Calculated properties

- Fe₄N (tetrairon mononitride) in R-3m: LDA (remark: doubtful: it includes the strain energy of another functional's geometry) total energy with respect to the P-43m structure -184.0 meV atom⁻¹